Calculated properties

amorphous SiO2 with 4.1 OH per nm², H2 adsorbed on a full inhibitor layer of hexamethyldisilazane (bound by SiMe3(NHSiMe3) + H* → SiC3H9* + SiC3H11N; 2.8 per nm²), 1.45 nm² cell by transition-state theory on r²SCAN+rVV10 (remark: this method missed its lab check on layers' densities and losses; one patch of a glass that a learned potential made; the slab has a lower form) -> log10 of the prefactor of molecular desorption in s⁻¹ (250 °C) 11.2, log10 of the rate constant of molecular desorption in s⁻¹ (150 °C) 12.0, log10 of the rate constant of molecular desorption in s⁻¹ (250 °C) 11.9, log10 of the rate constant of molecular desorption in s⁻¹ (350 °C) 11.8, log10 of the rate constant of molecular desorption in s⁻¹ (450 °C) 11.7
Mo(110) (clean surface), H2 adsorbed on a full inhibitor layer of acetic acid (bound by AcOH → C2H3O* + O* + ½ H2; 3.9 per nm²), simulation cell cross-section 1.54 nm² by transition-state theory on r²SCAN+rVV10 (remark: this method missed its lab check on layers' densities and losses) -> log10 of the prefactor of molecular desorption in s⁻¹ (250 °C) 12.4, log10 of the rate constant of molecular desorption in s⁻¹ (150 °C) 12.6, log10 of the rate constant of molecular desorption in s⁻¹ (250 °C) 12.6, log10 of the rate constant of molecular desorption in s⁻¹ (350 °C) 12.6, log10 of the rate constant of molecular desorption in s⁻¹ (450 °C) 12.5